DFT results

Q: What does r²SCAN+rVV10 give for one Sn atom on free-standing monolayer h-BN with a Stone-Wales defect (where it lands from above) (remark: this method missed its lab check; the atom heals the defect)?
A: The out-of-plane position relative to the sheet center plane is 2.08 Å.